formula, system, theory, remark, log10 of the rate coefficient in s⁻¹ for crossing the barrier out of the adsorbed state at 800 °C, log10 of the rate coefficient in s⁻¹ for crossing the barrier out of the adsorbed state at 1000 °C
otherwise H-terminated Si(001)-(2×1), "reaction SiHCl3(g) → SiCl3* + H* (dissociative adsorption) at the two atoms of one dimer (bare Si and bare Si), in-plane supercell area 2.36 nm²", transition-state theory on r2SCAN+rVV10, this method missed its lab check on barriers, 10.5, 10.7